Calculated properties

* Y2Se2Te (Immm): GGA-PBEsol v_t (polycrystal) 2.126 km s⁻¹, Debye temperature Θ_D from the average sound velocity 224.5 K
* KNa₂TlBr₂Cl₂ (P2/m): PET-OMat-S+D3(BJ) (machine-learned potential) v_t (polycrystal) 1.671 km s⁻¹, Debye temperature Θ_D from the average sound velocity 181.3 K
* BaZnAg2Ga (I4mm): GGA-PBEsol v_t (polycrystal) 1.415 km s⁻¹, Debye temperature Θ_D from the average sound velocity 168.6 K
* ordered BaAl₀.₅Ga₁.₅Te₄ (P4̄2m): PET-OMAD-S (machine-learned potential) v_t (polycrystal) 1.592 km s⁻¹, Debye temperature Θ_D from the average sound velocity 163.2 K
* Sr₂ZnPbTe₄ (P2/m): GGA-PBEsol v_t (polycrystal) 1.510 km s⁻¹, Debye temperature Θ_D from the average sound velocity 158.7 K
* Cs₂Li₄LaAcAs₄ (C2/m): r²SCAN v_t (polycrystal) 2.158 km s⁻¹, Debye temperature Θ_D from the average sound velocity 233.4 K
* YTeF (Cmcm): HSE v_t (polycrystal) 2.106 km s⁻¹, Debye temperature Θ_D from the average sound velocity 239.4 K
* Zn2SnGePAs3 (P1): GGA-PBEsol v_t (polycrystal) 2.694 km s⁻¹, Debye temperature Θ_D from the average sound velocity 313.9 K
* InGaAlN₃ (Cm): GGA-PBEsol v_t (polycrystal) 3.923 km s⁻¹, Debye temperature Θ_D from the average sound velocity 564.5 K
* Fe₃GeAl₂ (P4/mmm): GGA-PBEsol v_t (polycrystal) 4.036 km s⁻¹, Debye temperature Θ_D from the average sound velocity 592.5 K
* CaZr₂TeO₈ (Cmmm): GGA-PBEsol v_t (polycrystal) 3.959 km s⁻¹, Debye temperature Θ_D from the average sound velocity 563.7 K
* TiPt₂ (Immm): HSE v_t (polycrystal) 2.335 km s⁻¹, Debye temperature Θ_D from the average sound velocity 315.4 K
* ordered Sr₀.₅Ca₀.₅BiO₃ (R3): GGA-PBEsol v_t (polycrystal) 2.440 km s⁻¹, Debye temperature Θ_D from the average sound velocity 328.0 K
* Sc₆Os₃RuAu₂ (I4mm): PET-OMAD-S (machine-learned potential) v_t (polycrystal) 2.316 km s⁻¹, Debye temperature Θ_D from the average sound velocity 301.0 K
* BeGePAs (I212121): HSE03 v_t (polycrystal) 3.919 km s⁻¹, Debye temperature Θ_D from the average sound velocity 486.2 K
* BaSr₂Ca₃As₆ (R32): GGA-PBEsol v_t (polycrystal) 2.502 km s⁻¹, Debye temperature Θ_D from the average sound velocity 270.2 K
* InB4Sb5 (Imm2): GGA-PBEsol v_t (polycrystal) 2.818 km s⁻¹, Debye temperature Θ_D from the average sound velocity 341.7 K
* Gd₂YAg₂Al (I4mm): SevenNet-0 (machine-learned potential) v_t (polycrystal) 1.463 km s⁻¹, Debye temperature Θ_D from the average sound velocity 169.0 K
* Y2Se3 (C2/m): r²SCAN v_t (polycrystal) 2.499 km s⁻¹, Debye temperature Θ_D from the average sound velocity 268.4 K
* Ga₆P₃NSb₂ (Cm): SevenNet-0 (machine-learned potential) v_t (polycrystal) 2.017 km s⁻¹, Debye temperature Θ_D from the average sound velocity 241.8 K
* RhAg₅ (P4/mmm): GGA-PBEsol v_t (polycrystal) 1.966 km s⁻¹, Debye temperature Θ_D from the average sound velocity 261.1 K
* VMn₃Ge₂C₂ (P3m1): GGA-PBEsol v_t (polycrystal) 3.668 km s⁻¹, Debye temperature Θ_D from the average sound velocity 548.8 K
* CsK₂Ac₃Te₆ (C2/m): PET-MAD-S 1.6 (machine-learned potential) v_t (polycrystal) 1.705 km s⁻¹, Debye temperature Θ_D from the average sound velocity 161.2 K
* Hf₃TaPd₂Sb₆ (Fmm2): PET-MAD-S 1.6 (machine-learned potential) v_t (polycrystal) 1.933 km s⁻¹, Debye temperature Θ_D from the average sound velocity 231.6 K
* Cs₂BaCaZnSe₄ (Cm): GGA-PBEsol v_t (polycrystal) 1.478 km s⁻¹, Debye temperature Θ_D from the average sound velocity 149.9 K
* Mg₂PbSnSe₄ (P2/m): GGA-PBEsol v_t (polycrystal) 2.256 km s⁻¹, Debye temperature Θ_D from the average sound velocity 259.5 K
* GaAl₅P₆ (Pmm2): GGA-PBEsol v_t (polycrystal) 4.212 km s⁻¹, Debye temperature Θ_D from the average sound velocity 510.6 K
* hafnium germanate (HfGeO₄) (Pmn2₁): GGA-PBEsol v_t (polycrystal) 3.750 km s⁻¹, Debye temperature Θ_D from the average sound velocity 560.7 K
* KAuSe (Cmcm): GGA-PBEsol v_t (polycrystal) 1.093 km s⁻¹, Debye temperature Θ_D from the average sound velocity 117.8 K
* La₃Zn₃SiGe₂ (R32): PET-OMAD-S (machine-learned potential) v_t (polycrystal) 2.635 km s⁻¹, Debye temperature Θ_D from the average sound velocity 310.1 K
* CsRbTlInO₄ (P2/m): GGA-PBEsol v_t (polycrystal) 2.228 km s⁻¹, Debye temperature Θ_D from the average sound velocity 290.6 K
* B₆N₂P₂SbAs (P1): GGA-PBEsol v_t (polycrystal) 4.968 km s⁻¹, Debye temperature Θ_D from the average sound velocity 719.2 K